First-principles data

ScAlCO [P63mc] / MS0 / formation energy -1.89 eV atom⁻¹
tetragonal LaVO4 [I4_1/a] / HSE06+BSE (remark: doubtful) / lowest direct exciton binding energy 1.266 eV / first bright exciton energy E_X 4.004 eV / n(589 nm) with excitonic effects 2.240
CuC2N3 [Cmcm], +2% biaxial strain in the (001) plane / HSE06+D3 / calculated band gap 3.99 eV
monoclinic La4AsPBr4 [C2/m] / vdW-DF3-opt1 / formation energy -2.00 eV atom⁻¹
tetragonal BaCdGa2Al [I-4m2] / PBEsol / elastic modulus C33 91.71 GPa / elastic modulus C44 50.19 GPa / ν_VRH 0.221 / isotropic aggregate V_P 4.170 km/s / aggregate shear-wave velocity V_S 2.496 km/s / θ_D from the mean sound velocity 289.7 K
Ca4ZnSe5 [I-4m2] / r2SCAN0 / calculated minimum vertical band gap 3.945 eV
trigonal ZnNbF6 [P312], biaxial ε_∥ = +2.4%, (0001) plane / LDA (remark: without LO-TO splitting) / highest optical phonon frequency at Γ 624 cm-1
Ge2Se [Cmcm], at 2 GPa / rVV10 / calculated band gap 0.00 eV